Simulation summary

Compound & Symmetry & System & Theory & Remark & Result \\
\hline
SiH₂Cl₂ adsorbed on Si-terminated tetragonal WSi₂(112) precovered with 9.6 CO per nm² & - & in-plane cell area 1.24 nm² & rev-vdW-DF2 & the surface itself rearranges; the layer rearranges into a lower form than its reference; the layer has a lower arrangement that the search missed; the search may have missed a lower arrangement of the layer; may include a further rebuilding of the surface; the layer is metastable & maximum Cl–Si bond distance in the adsorbate 2.07 angstrom; intramolecular Si–H bond length of the adsorbed species 1.48 angstrom \\
α-cristobalite SiO₂(101) slab bearing 4.9 single silanols (≡Si-OH) per square nanometer of surface & - & band of the torsion of OH bonded to Hf (one mode per cell) at the reacting site before the step Hf-O-H* + Zr(NMe2)4 → Hf-O-Zr(NMe2)3* + HNMe2 (earlier: HfCl4 binds at O-H and loses Cl as HCl, then H2O replaces the grafted group's Cl with OH, releasing HCl (three times)), in-plane cell area of 1.6 nm² & rev-vdW-DF2 & such values missed their lab check in r2SCAN+rVV10; less sure, as it couples to atoms that were held & band position (harmonic approximation) 419 cm^-1 \\
reaction Rh(CH2CHCHCH2)(Cp)* → Rh(CH2CHCCH2)(Cp)* + H* on Rh(111) precovered with 10.2 O per nm² & - & in-plane cell area 1.57 nm² & rev-vdW-DF2 & this method missed its lab check on clean surfaces' barriers; an adsorbate's ring lies on the surface, and has nearly left its metal & forward barrier Ea,fwd, referenced to the adsorbed reactant 1.20 eV \\
amorphous InGaZnO_x (In/Ga/Zn molar ratio 3/2/1) & - & O atom (bonded to 3 In and 1 Ga; 2.98 Å from the defect) at an O vacancy holding one H (charge -1; as H on metal; the missing O was bonded to 2 In and 1 Ga; nearest metals In at 1.9 Å, In at 2.1 Å, Ga at 2.4 Å, Ga at 3.3 Å and Ga at 3.4 Å) & HSE06 on r²SCAN geometries & such values missed their lab check; a learned potential made the glass; it may ionize in a larger cell; metals trap two of the electrons, and in HSE06 such forms are almost never as stable as charge +1 & ¹⁷O QCC (C_Q) 3.55 MHz \\
niobium disilicide & P6₂22, hexagonal & self-supporting film (orientation (0001), thickness 1.76 nm), 8 atomic layers thick, [112̄0] transport direction, T = 300 K & RPBE on rescaled r²SCAN geometries & not checked against measurements & ballistic conductance per unit width 9.59 G₀/nm; ballistic conductance normalised to cross-sectional area 0.420 ×10¹⁵ S/m²; ratio of ballistic conductance per cross-sectional area to that of the bulk 1.19; electrical conductivity normalized to the bulk value for the same constant relaxation time 0.829 \\
platinum interstitial in hydrogenated silicon nitride glass (SiN:H), 20 at.% hydrogen & - & q = +1 e, Fermi level in mid-gap, arithmetic mean over the global-minimum sites of the cells & r²SCAN+rVV10 on r²SCAN geometries & not checked against measurements; the glass is a bond-switching model; the glass settled further in some cells; charge or spin leaves the guest in some cells & solution energy referenced to bulk Pt 2.04 eV; E_sol vs. isolated Pt atom -4.07 eV \\
baddeleyite-type hafnium oxide & - & Oᵢ-Ti_Hf, charge +1, spin 1/2, about C1 symmetry, nucleus: O with 2 Hf at 2.05 to 2.07 Å and 1 Ti at 2.08 Å, 3.19 Å from the atom with the most spin & PBEsol on HSE06 geometries & - & isotropic hyperfine parameter a for ¹⁷O -3.63 MHz; ¹⁷O anisotropic hfi parameter (A∥ − a)/2 -3.23 MHz; net spin within the atom's Voronoi cell 0.019 electrons \\
aqueous conversion of [Hf(H2P2O7)(OH)2(H2O)4] (capped trigonal prismatic, singlet, ligand bound by 1 phosphoryl O, protonated at phosphoryl O ×2) to [Hf(H2P2O7)(OH)2(H2O)3] (pentagonal bipyramidal, singlet, ligand bound by 2 phosphoryl O, protonated at phosphoryl O ×2) & - & balanced by liquid water; ligand, in any protonation state: pyrophosphate & LC-ωPBE-D3(BJ)/SMD//B3LYP-D4 with no outer waters & not checked against measurements & standard-state Gibbs free energy change (25 °C) -13.4 kJ/mol \\
exchange reaction ReCl₅(g) + BH₃(g) → ReHCl₄(g) + BH₂Cl(g) & - & - & CCSD(T)//ωB97X-D3(BJ) (ωB97X-V for some structures) & not checked against measurements; strong spin-orbit coupling is left out; its basis overbinds saddles with such heavy atoms, so the barrier is probably too low & enthalpy change from the isolated reactants to the transition state of step 1 of 2 on the S = 1 surface at 298 K -5.2 kJ/mol \\
water-mediated, AcOH-assisted scission of the Si–N bond in Si(OH)₃–N(SiH₃)₂ (silicon nitride cluster model) in aqueous solution & - & 3 additional explicit water molecules, 1 M etchant, associative pathway, not the lowest path found & PBE0-D3(BJ)/SMD//B3LYP-D4 & this method missed its lab check; ωB97M-V's Si-N barriers are far below those from measured etch rates & activation free energy at 25 °C (largest rise from the reactants or any earlier minimum) 83.1 kJ/mol \\
HfSi2 & Cmcm & free-standing 2.43 nm thick (010) film, 16 atomic layers, both faces Si-terminated and cut 2.10 Å above the next Hf layer & r2SCAN meta-GGA & this method missed its lab check on elements' work functions & electron work function 5.33 eV \\
bixbyite indium oxide & - & point defect Cd_In, on In bonded to 6 O at 2.19 Å on average, magnetization 2 μB per cell at charge +1 and 1 μB per cell at charge 0 & r2SCAN meta-GGA & the same atoms are lower as another defect & configuration coordinate displacement ΔQ for the +1/0 transition 1.07 amu^½ Å; maximum displacement of any atom between the q = +1 and q = 0 geometries 0.06 angstrom \\
vapor-phase abstraction reaction of Ti(CH₃)Cl₃ with oxygen atoms producing Ti(CH₂)Cl₃ and OH & - & - & ωB97X-D3(BJ) & - & d(C-H) for the reacting bond of reactant 1 1.10 angstrom; Mayer bond order of the reacting C-H bond in the first reactant 0.91; Hirshfeld partial charge on the Ti atom of the first reactant 0.45 e; Hirshfeld partial charge on the C atom of the first reactant -0.24 e \\
β-gallium oxide & - & point defect Au_Ga, charge -1, spin 1/2, on the Ga site with 6 O at a mean 2.00 Å, about C1 symmetry, nucleus: Ga with 4 O at 1.80 to 1.86 Å, 3.37 Å from the atom with the most spin & HSE06 hybrid DFT & - & e²qQ/h for ⁶⁹Ga 20.5 MHz; quadrupole asymmetry parameter 0.25; net spin within the atom's Voronoi cell 0.004 electrons; s contribution to the site's PAW-sphere spin magnetisation 0.001 electrons; p-projected spin magnetization within the atom's PAW sphere 0.002 electrons; d-orbital spin population in the atom's PAW sphere 0.002 electrons \\
elementary step (CH₃)₂NNH₂* → CH₃N(CH₂)NH₂* + H* on PF₃-covered Ru(0001) with 2.9 preadsorbed PF₃ per nm² & - & in-plane cell area 1.02 nm² & optB88-vdW//rev-vdW-DF2 & the same calculation in rev-vdW-DF2 missed its lab check on clean surfaces' barriers & forward barrier Ea,fwd, referenced to the adsorbed reactant 0.82 eV; difference in gas-referenced transition-state energy between the covered and clean surfaces (covered − clean) -0.26 eV \\
low-density a-InGaZnO₄ model with ρ = 5.53 g·cm⁻³ & - & In atom (with a share of the trapped electrons; neighbours O at 2.09, 2.10 and 2.18 Å; nearest metal In at 2.81 Å; 2.47 Å from the defect) at an O vacancy holding one H (charge -1; as H on metal; the missing O was bonded to 3 In and 1 Zn; nearest metals Zn at 2.1 Å, In at 2.3 Å, In at 2.5 Å, In at 2.5 Å and In at 2.8 Å) & r2SCAN meta-GGA & not checked against measurements; a learned potential made the glass; it may ionize in a larger cell; metals trap two of the electrons, and in HSE06 such forms are almost never as stable as charge +1; without the cell's charged background, about 0.2 eV higher per unit of positive charge; with the core hole its sign may differ & initial-state In 1s binding energy relative to the average for indium in the defect-free film 0.03 eV; In 1s BE shift (initial state only, same atom, defective minus pristine) -0.05 eV \\
amorphous indium-gallium oxide (1:1 In:Ga) & - & O atom (bonded to 1 In and 2 Ga; 3.60 Å from the defect) at interstitial H (charge -1; as a hydroxyl; nearest metals In at 2.4 Å, Ga at 2.6 Å, In at 2.8 Å, Ga at 3.1 Å and Ga at 3.3 Å) & r2SCAN meta-GGA & such values missed their lab check; a learned potential made the glass; metals trap two of the electrons, and in HSE06 such forms are almost never as stable as charge +1 & ¹⁷O QCC (C_Q) -6.13 MHz; η (EFG) 0.82 \\
2H-WSe₂ (P63/mmc) substitutionally doped with ruthenium to 6.7×10²⁰ cm⁻³ (4.17% of the tungsten sites) & - & bulk layered crystal, periodic array of neutral dopants, at the undoped r2SCAN+rVV10 lattice, site symmetry mm2 & r²SCAN+rVV10 & not checked against measurements; another form is close in energy, and other methods may prefer it & ⟨dNN⟩ around Ru 2.497 angstrom; length of the shortest bond to ruthenium 2.426 angstrom; length of the longest bond between ruthenium and its nearest neighbours 2.532 angstrom; Ru off-centering distance 0.30 angstrom; average distance from the original host atom to its nearest neighbors before substitution 2.533 angstrom; mean linear eigenstrain of the cell 0.029 % \\
gas-phase reaction ReCl₅ + H₂O₂ → Re(OOH)Cl₄ + HCl & - & - & ωB97X-D3(BJ) & - & Δ‡S at 298 K and 1 bar (triplet path, vs. separated reactants) -164.3 J/(mol K); ΔZPE‡ relative to separated reactants (triplet path) -8.8 kJ/mol \\
single adsorbed tungsten atom on (110)-oriented copper strained 1.5% in biaxial tension & - & - & DFT (PBEsol) & not checked against measurements; the adatom is metastable, as it's lower once it enters or rearranges the surface; functionals disagree on its spin & Ed (hopping, second easiest direction) 2.136 eV; adatom–substrate atom exchange barrier 0.120 eV \\
zirconium silicate & I4₁/amd, tetragonal & Vac_Zr-F_O, charge -3, atom: O with 1 Si at 1.59 Å and 1 Zr at 2.06 Å, 2.2 Å from the defect & r²SCAN ΔSCF & such values missed their lab check & O 1s core-level shift relative to the perfect crystal -2.01 eV; initial-state component of the oxygen 1s XPS chemical shift, referenced to the defect-free host -2.04 eV; core-hole screening component of the oxygen 1s XPS chemical shift vs. the defect-free crystal 0.03 eV \\
gaseous NiCl2(NCMe) & - & name: (acetonitrile)dichloronickel & r²SCAN-D4//ωB97X-D3(BJ) & not checked against measurements; the ion may have a lower form & adiabatic electron affinity (anion is a weakly bound complex of fragments) 2.19 eV \\
HCO* → CO* + H* on Si-terminated ZrSi₂(021) (c < a < b) & - & - & rev-vdW-DF2 & - & length of the breaking C-H bond in the transition state 1.54 angstrom; TS imaginary mode frequency with a frozen slab (absolute value) 1080 cm^-1; net charge on the adsorbate at the saddle point (Bader partitioning) -1.39 e; ZPE correction to the forward barrier -0.15 eV \\
bare β-Si₃N₄(0001) slab & - & etch step Br2(g) → Br (on 1 N and 1 Si) + Br (on 1 Si) (Br2 breaking its Br-Br bond), simulation cell of 1.50 nm² & r²SCAN+rVV10 & the surface is metastable, as it has a lower form; so low a frequency is only rough & lower limit of the transition-state imaginary vibrational frequency 51 cm^-1 \\
amorphous In-Ga-Zn oxide (In:Ga:Zn = 1:4:1) & - & metal with a share of the trapped electrons at an O vacancy (charge 0) & HSE06 on r²SCAN geometries & such values missed their lab check; a learned potential made the glass; some sites include a lasting rearrangement of the glass & maximum absolute ⁷¹Ga quadrupolar coupling constant C_Q among 44 sites where that atom is Ga 36.1 MHz; 1σ dispersion of the absolute quadrupole coupling constant C_Q of gallium-71 over 44 sites occupied by gallium 6.7 MHz; mean absolute quadrupolar coupling constant C_Q (e²qQ/h) of ⁷¹Ga over the 34 sites with 3 O neighbours 23.7 MHz; mean absolute quadrupolar coupling constant C_Q (e²qQ/h) of ⁷¹Ga over the 10 sites with 4 O neighbours 15.1 MHz \\
a-GeS₂ & - & reaction Ge-S + HCl → Ge-Cl + H-S of one molecule with one Ge-S bond, one representative site, d(Ge–S) = 2.21 Å, ∠Ge–S–Ge = 98°, attacked Ge bound to 4 S, leaving S to 2 Ge & r²SCAN+rVV10 & a learned potential made the glass; other bonds change too & ZPVE contribution to the reaction energy ΔEr (w.r.t. the gas-phase reactant and guest-free glass) 0.06 eV \\
gas-phase reaction SiF₄ + (CH₃)₂NNH₂ → SiF₃NHN(CH₃)₂ + HF & - & - & transition-state theory with Eckart tunneling on PW6B95-D3(BJ)//ωB97X-D3(BJ) & the same calculation in ωB97M-V missed its lab check on rates & log₁₀[k∞(100 °C)/(cm³ molec⁻¹ s⁻¹)] -29.2; log₁₀[k∞(200 °C)/(cm³ molec⁻¹ s⁻¹)] -26.1; log₁₀[k∞(300 °C)/(cm³ molec⁻¹ s⁻¹)] -24.1; log₁₀[k∞(400 °C)/(cm³ molec⁻¹ s⁻¹)] -22.6 \\
reaction [Sn(OH)₆]²⁻ + C₂H₅NO₂ ⇌ [Sn(C₂H₄NO₂)(OH)₅]²⁻ + H₂O in aqueous solution & - & ligand, in any protonation state: glycinate & ωB97M-V/SMD//B3LYP-D4 with no outer waters & not checked against measurements, and ωB97M-V/SMD's mean absolute error on binding constants is 9.3 log units & log_10 K (25 °C) 3.8; ΔrG° at 25 °C -21.9 kJ/mol \\
gallium nitride & - & Sc_Ga-As_N, charge +2, spin 1, about Cs symmetry, nucleus: Ga with 3 N at 1.89 to 1.91 Å and 1 As at 2.41 Å, 2.41 Å from the atom with the most spin, mean of 2 alike & HSE06 hybrid DFT & the isotropic part lacks core polarization & ⁶⁹Ga isotropic hyperfine coupling -80.7 MHz; b(⁶⁹Ga) (axial hf term, A∥ = a + 2b) 14.7 MHz \\
rutile GeO2 & P42/mnm & Os on Ge's site, net spin 3 μB at charge +1 and 2 μB at charge 0 & HSE06 hybrid DFT & the spin is unsure & configuration coordinate displacement ΔQ for the +1/0 transition 0.96 amu^½ Å; maximum displacement of any atom between the q = +1 and q = 0 geometries 0.05 angstrom \\
fluorine adatom on iridium (100) & - & - & r²SCAN+rVV10 & - & adatom–Ir bond length (shortest) at the lowest-barrier diffusion transition state 1.95 angstrom; hTS of the easiest hop (zero at the clean surface's outermost atom) 1.90 angstrom; Bader charge at the saddle point of the lowest-barrier hop -0.60 e; adatom local spin magnetic moment, magnitude, by Hirshfeld analysis at the saddle of the minimum-barrier hop 0.00 μB \\
reaction Pt(CH3)2(cod)(g) + 6 H2(g) → Pt(s) + 5/2 C2H4(g) + 5 CH4(g) & - & cod: 1,5-cyclooctadiene & ωB97M(2) with measured sublimation enthalpies & the same calculation in ωB97M-V missed its lab check & ΔH_298K for the reaction -3.84 eV \\